Simulation summary

rutile GeO2 (P42/mnm), Sc on Ge's site, charge 0, spin 1/2, about Cs symmetry, nucleus: Ge with 6 O at 1.88 to 1.91 Å, 4.32 Å from the atom with the most spin, mean of 2 alike by PBEsol on HSE06 geometries (remark: the isotropic part lacks core polarization) → ⁷³Ge Fermi contact hyperfine interaction 1.41 MHz, ⁷³Ge axial hyperfine parameter b (defined by A∥ = a + 2b) -0.02 MHz